DFT results

Within PBEsol, Pd at the Σ3 (112)[1-10] symmetric tilt grain boundary in fcc Rh (one solute atom per 0.71 nm²) (remark: only its sign in r2SCAN was checked against measurements) is found to have a Rice-Wang strengthening energy per solute atom (positive = strengthening, negative = embrittling), solute left at its as-cleaved site of -0.13 eV.
Within HSE06 on r2SCAN geometries, an O atom (bonded to 3 In and 1 Ga at 1.97 to 2.49 Å) in amorphous In-Ga-Zn oxide (In:Ga:Zn = 2:3:1) (defect-free, quenched sample 7) (remark: such values missed their lab check; a learned potential made the glass) is found to have an oxygen-17 quadrupolar coupling C_Q of -2.05 MHz.
substitutional V on the Ta site in amorphous Ta50C25N25 (average over sites) was studied in RPBE on r2SCAN geometries (remark: not checked against measurements; a learned potential made the glass; sites were chosen for an easy hop of the host's atom), where its E_bind to an adjacent Ta vacancy (> 0 for attraction) equals -0.23 eV, its activation barrier for a jump into an adjacent vacant Ta site equals 0.85 eV and its activation energy of the vacancy hop relative to that of Ta itself (difference in barriers minus vacancy binding) equals -0.17 eV.
A Na dopant on an Al site (Na_Al) in AlN (q = -1, S = 1/2, approximate Cs symmetry) was studied in DD-PBE0 on HSE06 geometries, where its spin population summed over all Al atoms equals 0.00 electrons, its spin population summed over all N atoms equals 0.97 electrons and its spin population summed over all Na atoms equals 0.03 electrons.
Within r2SCAN, a Ga atom (bonded to 4 O; 3.62 Å from the defect) at an O vacancy holding one H (charge -1; as H on metal; the missing O was bonded to 1 Ga and 3 Zn; nearest metals Ga at 1.7 Å, Zn at 1.9 Å, Zn at 2.1 Å, Zn at 2.3 Å and Ga at 3.5 Å) in amorphous Ga-Zn oxide (Ga:Zn = 1:2) (remark: such values missed their lab check; a learned potential made the glass; metals trap two of the electrons, and in HSE06 such forms are almost never as stable as charge +1) is found to have a quadrupole interaction constant C_Q of the ⁷¹Ga nucleus of 14.0 MHz and an asymmetry parameter of the nuclear quadrupole interaction of 0.79.
a Ga-site vacancy close to the HfO2/GaAs(110) interface (interface 2 (HfO2 at the lower (110) face of GaAs), 1.1 Å into GaAs, bonded to 3 As + 1 O) was studied in r2SCAN (remark: one site in one model; one charge is only metastable; includes a wider rearrangement of the stack; the defect moves or rebonds away from this site; not converged with the cell's size; the same calculation in HSE06 missed its lab check), where its -1/-2 trap level above the GaAs valence band edge equals 1.15 eV.
Within PBEsol ΔSCF on r2SCAN+rVV10 geometries, a C atom (in C5HF6O2; bonded to H and 2 C) of reacted hexafluoroacetylacetone (enol) (split into C5HF6O2 (on Y) and H (on O)) on (111) facet of Y2O3 in the bixbyite structure, hydroxylated to 3.1 bridging OH per nm² (surface coverage 0.52 nm⁻²) (remark: not checked against measurements; other products may be lower; less sure, as electrons probably drifted into a level that the hole pulls down) is found to have a C 1s core-level shift relative to C bonded to H and 2 C in gas-phase Hhfac of -2.50 eV.
The reaction Zr(NMe2)4 → Zr(NMe2)3* + NMe2* (dissociative adsorption) on bare monoclinic ZrO2(-111) (1.33 nm² cell) was studied in r2SCAN+rVV10 (remark: other bonds change too), where its outward dipole moment change of the cell, from the pre-step surface to the adsorbed products equals 0.39 e Å.
Within harmonic transition-state theory on r2SCAN+rVV10//rev-vdW-DF2, the reaction TiCpCl3* → TiCl3* + (Cp)* on Al-terminated Al3Ti(110) precovered with 7.1 CH3 per nm² (periodic surface cell of 1.4 square nanometres) (remark: the same calculation in rev-vdW-DF2 missed its lab check on clean surfaces' barriers; the layer has a lower arrangement that the search missed; the program warned about an electronic state; the layer rearranges into a lower form than its reference; the search may have missed a lower arrangement of the layer; the layer is metastable; only an estimate, as no saddle converged; may be too fast, as any rise to the separated fragments isn't counted) is found to have a log10 of the reactive sticking coefficient at 300 °C, neglecting site blocking by the layer of -30.4.
C on Si's site next to interstitial H in 3C-SiC (F-43m) (3C polytype, charge 0, spin 1/2, about C3v symmetry) was studied in HSE06, where its spin population summed over all C atoms equals 0.64 electrons, its spin population summed over all H atoms equals 0.04 electrons and its spin population summed over all Si atoms equals 0.32 electrons.
Within LAK on r2SCAN geometries, a Ga atom (bonded to 5 O; 2.43 Å from the defect) at interstitial H (charge -1; as a hydroxyl; nearest metals Ga at 2.4 Å, In at 2.5 Å, In at 2.6 Å, Ga at 2.9 Å and In at 3.1 Å) in amorphous In-Ga-Zn oxide (In:Ga:Zn = 3:1:1) (remark: such values missed their lab check; a learned potential made the glass; it may ionize in a larger cell; metals trap two of the electrons, and in HSE06 such forms are almost never as stable as charge +1; includes a lasting rearrangement of the glass) is found to have a quadrupole interaction constant C_Q of the ⁷¹Ga nucleus of 13.6 MHz.
SiH4* dissociation to SiH3* and H* on the Ni/Si-terminated NiSi(111) surface at a preadsorbed Cl coverage of 6.9 nm⁻² (periodic surface cell of 1.16 square nanometres) was studied in harmonic transition-state theory on RPBE//rev-vdW-DF2 (remark: any barrier to entering the layer is left out), where its log10 of the reactive sticking coefficient at 300 °C, neglecting site blocking by the layer equals -11.3.
Within HSE06 on r2SCAN+rVV10 geometries, w-ZnO with 4.17% S on the anion sublattice (homogeneous ferroelectric switching via the layered hexagonal (h-BN-like) state, Zn48O46S2 supercell, zero external stress) is found to have a theoretical E_g (at the transition state) of 2.34 eV.
Within r2SCAN on r2SCAN+rVV10 geometries, a C atom (in CH4GaO; bonded to 3 H and Ga) of the adsorbed product of the step O-GaMe2* + H2O → O-GaMe(OH)* + CH4 (earlier: GaMe3 binds at O-H and loses Me as CH4) on hydroxylated rutile SnO2(110) slab, 4.7 terminal OH and 4.7 μ-OH per nm² (surface coverage 0.78 nm⁻²) (remark: the product may have lower forms) is found to have an atoms-in-molecules (AIM) charge on C in the ground state of -0.40 e, a Bader charge of C with the core hole (hole charge included) of -1.23 e and a screening electrons gained by the adsorbate with the core hole (Bader count, which overstates charge transfer) of 0.18.
one Zr atom on suspended single-layer 1H-MoSe2 with one O substituting for Se on the upper side was studied in rev-vdW-DF2 on r2SCAN+rVV10 geometries (remark: the same calculation in r2SCAN+rVV10 missed its lab check; the top is a crossing of two electronic states; the highest hop lies on one face, not in the crossing), where its saddle-point energy for passing through, measured from the free-atom limit equals -2.47 eV and its energy relative to an adatom on the pristine sheet at the transition state for passing through equals 0.10 eV.
An F atom (in ClF, which has no bond to the surface; bonded to Cl) of reacted ClF3 (split into ClF2 (on La) and F (on La)) on hydroxylated hexagonal La2O3(0001) with a surface OH concentration of 10.0 × 10¹⁴ cm⁻² (surface coverage 0.83 nm⁻²) was studied in HSE06 ΔSCF on r2SCAN+rVV10 geometries (remark: not checked against measurements; one of several forms of this termination; the surface is metastable, as it has a lower form; other products may be lower; a little less sure, as it converged slowly), where its F 1s chemical shift referenced to gas-phase ClF3, mean of 3 F bonded to Cl equals -4.50 eV.
Within TASK on r2SCAN geometries, cubic BN (F-43m) doped with Ge on 6.25% of the B sites (5.3×10²¹ cm⁻³) (periodically doped with neutral impurities, r2SCAN cell parameters from before doping, excluding SOC) (remark: not checked against measurements) is found to have an energy shift of the top of the valence band on doping, with the cores of the host atoms lined up of -0.134 eV, a Bloch character retained by the valence band edge of 96 %, a Ge character of the VBM of 1.8 %, a shift of the conduction band minimum on doping, referenced to the host atomic cores of -0.499 eV, an unfolded spectral weight of the conduction band minimum of 97 % and a CBM weight on Ge of 16 %.
atomic N on ferromagnetic Ni(111) facets (weakest-bound N at 4.2 atoms/nm² (2/cell), most stable site, others still adsorbed) was studied in rev-vdW-DF2, where its lowest of the three vibrational frequencies of N (host atoms fixed) equals 508 cm⁻¹, its median of the three nitrogen vibration frequencies in the rigid-lattice approximation equals 512 cm⁻¹ and its vibrational wavenumber of N in the frozen host (highest of its three modes) equals 569 cm⁻¹.
Within RPBE//r2SCAN+rVV10, the removal of one surface atom as PdCl2(g) on Pd(111) surface carrying 5.1 adsorbed chlorine atoms per nm², with no termination before adsorption (in-plane supercell area: 0.79 nm2) (remark: not checked against measurements; an upper bound; its electronic state is in doubt; r2SCAN+rVV10's magnetism here may be an artefact) is found to have a removal energy at the easiest site found, with any ligands taken from the surface of 3.31 eV.
Within r2SCAN+rVV10, Bi_5 cluster on the clean TiC(100) surface (lowest-energy isomer identified, without surface reaction) (remark: this method missed its lab check; a larger cell may hold a lower, longer shape) is found to have a per-atom dissociation energy of the supported cluster into isolated adatoms of 0.55 eV, an energy to remove one atom from the cluster as an isolated adatom of 0.49 eV, an E_b = (E_slab + n E_atom − E_cluster/slab)/n of 2.82 eV and an energy cost of dividing into two surface-bound clusters with 3 and 2 atoms of 0.07 eV.
the Ge-Si bond oxidation intermediate of GeH(SiH3)2-SiH3 (cluster model of SiGe) with ClO⁻ in aqueous solution (3 further explicit waters, etchant at 1 mol/L, multistep oxidation; at this point: with the bond whole) was studied in ωB97M-V/SMD//B3LYP-D4, where its Wiberg index of the scissile Ge–Si bond to the leaving group equals 0.89, its charge of the central Ge in Knizia's intrinsic atomic orbital scheme equals -0.16 e and its intrinsic atomic orbital (IAO) charge of the departing silicon equals 0.56 e.
Zn solute at the fcc Ir Σ3 (112)[1-10] STGB (substitutional at Ir site, 2.76 solute atoms/nm²) was studied in LAK + Landauer transport (remark: the same calculation in r2SCAN missed its lab check on pure metals' clean boundaries; may not be converged), where its increase in resistance-area product over the clean boundary equals 0.216 fΩ m², its specific resistance equals 0.819 fΩ m², its mean electron reflection probability equals 61.7 % and its Landauer–Büttiker conductance per unit area equals 0.7540 ×10¹⁵ S/m².
Within r2SCAN, O interstitial near the amorphous HfO2/amorphous Al2O3 interface (in amorphous Al2O3, 1.9 Å from interface 1, coordinated by 1 Al and 2 Hf in charge state +2 and by 2 Al and 1 Hf in charge state -2) (remark: one site in one model; the defect moves or rebonds away from this site; not converged with the cell's size; its depth differs with its charge; the same calculation in HSE06 missed its lab check) is found to have a U_eff (q = -1) of -0.84 eV.
Within harmonic transition-state theory on rev-vdW-DF2, SiH3Cl* → SiH3* + Cl* on W-precovered, Si-terminated tetragonal WSi2(112) (18.5 W/nm²) (periodic surface cell of 1.24 square nanometres) (remark: this method missed its lab check on clean surfaces' barriers; an adsorbed state may be short-lived; the layer is metastable; no saddle, as the path falls straight to the products; may be too fast, as any rise to the separated fragments isn't counted; a reactant or product has no intact minimum) is found to have a log₁₀(k_−1/s⁻¹), reverse step, per site with θ = 1 for each reacting adsorbate, T = 300 °C of -1.3.